Simulation summary

Within r2SCAN meta-GGA, YTi2In4 [I4/mmm] is found to have a mean Bader charge on yttrium atoms of 1.55 e, a mean Bader charge on titanium atoms of 0.93 e and a mean Bader charge on indium atoms of -0.86 e.
Sr2CaInO [P4/mmm] was studied in r2SCAN+rVV10, where its elastic shear modulus equals 32.6 GPa, its elastic modulus equals 79.4 GPa, its Poisson ratio (ν) equals 0.22, its mass density equals 4.40 g/cm^3, its bulk modulus under hydrostatic loading equals 46.3 GPa and its universal elastic anisotropy index equals 0.53.
orthorhombic Cs3US4 [Cmmm, orthorhombic] was studied in r2SCAN+rVV10, where its electron effective mass along the c axis equals 5.5 m₀ and its me* along a equals 22 m₀.
tetragonal AlTaVO6 [P42nm, tetragonal] was studied in r2SCAN+U, where its ΔE_hull equals 24 meV/atom, its mass density equals 6.48 g/cm^3 and its formation enthalpy with spin-orbit coupling equals -3.002 eV/atom.